HSE06-D3(BJ)//r2SCAN+rVV10 predicts that a neutral Al atom on Si's site in clean Si(001)-2×1 with −3.0% in-plane biaxial strain (2.22 nm² cell) (remark: r2SCAN+rVV10 missed its lab check; includes a rearrangement of the surface; its electronic state is in doubt; may include the trapping of the dopant's carrier) has a segregation energy from the ninth atomic layer to the second atomic layer (negative if favourable) of -0.76 eV, a segregation energy from the ninth atomic layer to the third atomic layer (under a dimer row) (negative if favourable) of -0.80 eV and a segregation energy from the ninth atomic layer to the fourth atomic layer (under a dimer row) (negative if favourable) of -0.30 eV.